DFT results

With r2SCAN+rVV10, we obtain for LiVO2F2 (I4_1md) a formation energy with respect to competing phases of 29 meV atom⁻¹.
Calculations on copper scandium aluminum sulfide (Cu2ScAlS4) (I-4) with r2SCAN yield a formation energy with respect to competing phases of 81 meV atom⁻¹.
With r2SCAN+rVV10, we obtain for cesium scandium bromide (Cs3Sc2Br9) (P-3m1) a formation energy with respect to competing phases of 19 meV atom⁻¹.
Calculations on NaN2 (P4/mmm) with r2SCAN yield a formation energy with respect to competing phases of -27 meV atom⁻¹ and a DOS(E_F) of 0.46 per eV per atom.
With r2SCAN+rVV10, we obtain for YMoI4Br2 (C2) a formation energy with respect to competing phases of 80 meV atom⁻¹.
With r2SCAN+U, we obtain for lithium silver iron fluoride (LiAgFeF6) (C2) a formation energy with respect to competing phases of 81 meV atom⁻¹.
With r2SCAN, we obtain for Fe2O(PO4) (I4_1md) a formation energy with respect to competing phases of -34 meV atom⁻¹.
Calculations on gallium aluminum telluride (GaAlTe2) (Cm) with r2SCAN+rVV10 yield a formation energy with respect to competing phases of 7 meV atom⁻¹.
With r2SCAN, we obtain for MnCo3N (Pm-3m) a formation energy with respect to competing phases of 86 meV atom⁻¹ and a DOS(E_F) of 0.22 per eV per atom.
Calculations on Cs3CuBr2F3 (P-1) with r2SCAN yield a formation energy with respect to competing phases of 38 meV atom⁻¹.
With r2SCAN+U, we obtain for vanadium oxide (VO) (Amm2) a formation energy with respect to competing phases of 25 meV atom⁻¹.
Calculations on BaSiH3 (C2/m) with HSE06 yield a formation energy with respect to competing phases of 50 meV atom⁻¹.